Crystal & Case & Method & Remark & Result \\
\hline
Cu(111) (clean) vs. a-SiO2 (4.1 OH nm⁻²) & initial uptake of tetraisopropoxohafnium after the inhibitor bis(dimethylamino)dimethylsilane (100 Pa; a full layer wherever it stays), precursor at 10 Pa & transition-state theory on rev-vdW-DF2//r2SCAN+rVV10 (no better than guessing on published processes) & this method missed its lab check on sticking probabilities; first steps on ideal surfaces, not a film's selectivity; one patch of a glass that a learned potential made; the limits are for a further step that takes 1 s or no time; the slab has a lower form; this approach missed its lab check on selectivity; uptake on Cu(111) may be too high; uptake on SiO2 may be too high & lower bound on log10 of the ratio of uptake rates, Cu(111) to SiO2, at 150 °C 7.6; lower bound on log10 of the ratio of uptake rates, Cu(111) to SiO2, at 250 °C 6.3; upper limit of log10 of the uptake rate on Cu(111) over that on SiO2 at 150 °C 10.4; upper limit of log10 of the uptake rate on Cu(111) over that on SiO2 at 250 °C 9.4 \\
chlorine-terminated Si(001)-2×1 surface & reaction SiCl2(g) + Cl* → SiCl3* (insertion in a surface bond) at a surface Ge atom next to Ge, 2.36 nm² cell & transition-state theory on r2SCAN+rVV10 & not checked against measurements & log10 of the rate in s⁻¹ per unoccupied site for gas-phase reactant at 1 Torr crossing the barrier at 400 °C 1.6; log10 of the rate in s⁻¹ per unoccupied site for gas-phase reactant at 1 Torr crossing the barrier at 600 °C 1.6; log10 of the rate in s⁻¹ per unoccupied site for gas-phase reactant at 1 Torr crossing the barrier at 800 °C 1.6; log10 of the rate in s⁻¹ per unoccupied site for gas-phase reactant at 1 Torr crossing the barrier at 1000 °C 1.6; base-10 logarithm of the rate constant (s⁻¹) at 400 °C, with the adsorbed state as the initial state 10.3; base-10 logarithm of the rate constant (s⁻¹) at 600 °C, with the adsorbed state as the initial state 10.7 \\
elementary step BHF* + * → BF* + H* on W(110) & - & r2SCAN+rVV10//rev-vdW-DF2 & not checked against measurements & ΔE_rxn (species adsorbed separately) -0.34 eV \\
isolated V⁰–Ge⁰ atom pair & lowest electronic state found & scalar-relativistic r2SCAN & - & highest occupied one-electron energy level at an internuclear separation of 0.25 Å -5.89 eV; highest occupied one-electron energy level at an internuclear separation of 0.3 Å -5.41 eV; highest occupied one-electron energy level at an internuclear separation of 0.35 Å -4.88 eV; highest occupied one-electron energy level at an internuclear separation of 0.4 Å -6.32 eV; highest occupied one-electron energy level at an internuclear separation of 0.45 Å -5.12 eV; highest occupied one-electron energy level at an internuclear separation of 0.5 Å -4.24 eV \\
In-Ga-Zn oxide (amorphous, 3:1:2 metal atomic ratio) & O atom (bonded to 3 In and 1 Ga at 1.94 to 2.28 Å), defect-free, quenched sample 4 & r2SCAN meta-GGA & such values missed their lab check; a learned potential made the glass & C_Q(¹⁷O) -2.88 MHz; electric-field-gradient (EFG) asymmetry η 0.19 \\
slab model of the orthorhombic Pca21 HfO2 (101) surface (free-standing, 8 cation layers) & polar axis c, with 1 × (OH⁻ added on the positive face and H⁺ added on the negative face) per 36 Å² cell & r2SCAN+rVV10 & not checked against measurements & bond length averaged over cation layer 7 counting inward from the face toward which the polarization points 2.124 Å; bond length averaged over cation layer 8 counting inward from the face toward which the polarization points 2.065 Å \\
a-InGaZnO4 at a low density of 4.75 g/cm³ & O atom (bonded to 2 In, 1 Ga and 1 Zn; 2.65 Å from the defect) at an O vacancy holding two H (charge +2; as one H on metal and a hydroxyl; the missing O was bonded to 1 Ga and 2 Zn; nearest metals Ga at 1.8 Å, Zn at 2.5 Å, Zn at 2.8 Å, In at 3.1 Å and Ga at 3.7 Å) & r2SCAN meta-GGA & not checked against measurements; a learned potential made the glass; without the cell's charged background, about 0.2 eV higher per unit of positive charge; with the core hole its sign may differ & O 1s binding energy shift in the initial-state approximation, relative to the O mean in the pristine film 0.63 eV; initial-state O 1s core-level binding energy shift relative to the same atom in the defect-free structure 0.26 eV \\
gaseous AlF(OH)2⁻ & doublet, anion of: fluorodihydroxoaluminium & ωB97X-D3(BJ) & - & zero-point energy EZP 0.776 eV; harmonic frequency of the softest vibrational mode 152 cm⁻¹; harmonic wavenumber of the highest-frequency mode 3918 cm⁻¹ \\
unsupported ZnO(100) film (NaCl structure, Fm-3m, 5 cation layers) & bare & HSE06 on r2SCAN+rVV10 geometries & this method missed its lab check; the k-mesh can miss a band edge & ionization energy (IE) from the bulk VBM to the mean vacuum level of the two faces 5.93 eV \\
isolated Ge⁰–Zr⁰ atom pair & lowest electronic state found, relative to the separate atoms & scalar-relativistic LDA & not checked against measurements & interaction energy ΔE_int at 1.3 Å 38.97 eV; interaction energy ΔE_int at 1.4 Å 24.38 eV; interaction energy ΔE_int at 1.5 Å 14.73 eV; interaction energy ΔE_int at 1.6 Å 8.270 eV; interaction energy ΔE_int at 1.8 Å 0.728 eV; interaction energy ΔE_int at 2 Å -2.522 eV \\
tetragonal (P42/nmc) ZrO2 with La on 3.12% of the cation sites, Gd on 3.12% of the cation sites and compensating vacancies on 1.56% of the O sites & stress-free, one quasi-random Zr30LaGdO63 cell & r2SCAN+rVV10 & not checked against measurements & shortest cell edge in the pseudocubic setting 5.110 Å; intermediate pseudocubic lattice parameter 5.114 Å; pseudocubic long-axis length 5.211 Å \\
zircon-type HfSiO4 & V_Hf–F_O center, in its lowest form at each charge & r2SCAN meta-GGA & not checked against measurements & lowest eigenvalue of the elastic dipole tensor in charge state -3, with the Fermi level at the VBM (positive for lattice expansion) 10.2 eV; middle eigenvalue of the elastic dipole tensor, charge state -3, EF at the valence band maximum (positive for lattice expansion) 12.4 eV; highest principal component of the elastic dipole tensor, P_max (charge state -3, Fermi level at the valence band maximum, positive for expansion of the host) 21.5 eV \\